At the harmonic transition-state theory on RPBE//rev-vdW-DF2 level, MoO(OH)Br2* → MoO2Br2* + H* on Mo(111) (remark: only an estimate, as no saddle converged) shows a log10 k_fwd (s⁻¹) at 200 °C of 8.3, a log10 k_fwd (s⁻¹) at 300 °C of 9.1, a log10 k_fwd (s⁻¹) at 400 °C of 9.6 and a log10 of the site-normalized backward rate constant in s⁻¹ at unit coverages, 300 °C of 0.0. At the harmonic transition-state theory on RPBE//rev-vdW-DF2 level, the reaction ScCp2Cl* → ScCpCl* + (Cp)* on Al/Sc-terminated Al3Sc(111) (remark: DFT didn't follow the whole path) shows a log10 k_fwd (s⁻¹) at 200 °C of 5.8, a log10 k_fwd (s⁻¹) at 300 °C of 7.0, a log10 k_fwd (s⁻¹) at 400 °C of 7.8, a log10 of the site-normalized backward rate constant in s⁻¹ at unit coverages, 300 °C of 1.5 and a base-10 logarithm of the reactive sticking coefficient at 300 °C of -9.7.